According to HSE06+D3(BJ), triclinic YBrClI (P-1, no. 2) (remark: doubtful) has a hole mass (harmonic mean over directions) of 0.764 m_e.

Measurements on Cu2In (P63/mmc) find a formation enthalpy of -24 kJ/mol (η). According to PBEsol, Ni2In-type Cu2In has a formation energy of 0.1 eV per atom.

According to PBEsol, hexagonal Fe2GaC (P6_3/mmc, no. 194) (remark: not the ground state) has a formation energy of -0.1 eV per atom.

At the r²SCAN level, tetragonal Tl2SCl4Br2 (I4/mmm, no. 139) (remark: doubtful: two programs disagree under PBEsol) shows a hole mass (harmonic mean over directions) of 3.626 m_e.

According to r²SCAN, GdCoGe3 (Cmmm) (remark: without LO-TO splitting) has a highest zone-center phonon of 292 cm⁻¹.

According to mBJ, orthorhombic In2AlAs3 (Imm2, no. 44) has a hole mass (harmonic mean over directions) of 0.199 m_e.

At the PBEsol level, Cu2CdSnTe4 (I-42m) shows a formation energy of -0.2 eV per atom.

According to r2SCAN+rVV10, trigonal HfSn2SSe5 (P3m1, no. 156) ([1-100] axis strained uniaxially by +1.5%) has a volume of 26 Å³ per atom.

At the r²SCAN level, orthorhombic Na2TaNbO6 (Imm2, no. 44) (remark: doubtful) shows a hole mass (harmonic mean over directions) of 1.621 m_e.

According to AM05, tetragonal La2Rh4GaAl3 (P-4m2, no. 115) has a formation energy of -0.8 eV per atom.

According to r2SCAN+rVV10, Si3GeO8 (I-42m) (remark: doubtful: it includes the strain energy of another functional's geometry) has a formation energy of -2.6 eV per atom.

At the MACE-MPA-0 (machine-learned potential) level, trigonal Co2Cu (P-3m1, no. 164) shows a lowest optical phonon at the zone centre (negative if imaginary) of 106.2 cm⁻¹.